DFT results

gaseous MnCp(NH2), name: amido(cyclopentadienyl)manganese by ωB97X-D3(BJ) → net atomic charge of manganese in the Hirshfeld scheme 0.43 e, Hirshfeld charge on the Cp ligand -0.16 e, Hirshfeld charge on the NH2 ligand -0.27 e, Hirshfeld ρ$_{s}$(Mn) 4.60, Hirshfeld spin population on the Cp ligand 0.25, Hirshfeld spin density on the amido ligand 0.16
gaseous MnH⁻, sextet, anion of: manganese monohydride by ωB97X-D3(BJ) → net atomic charge of manganese in the Hirshfeld scheme -0.69 e, net atomic charge of hydrogen in the Hirshfeld scheme -0.31 e, Hirshfeld ρ$_{s}$(Mn) 4.96, Hirshfeld ρ$_{s}$(H) 0.04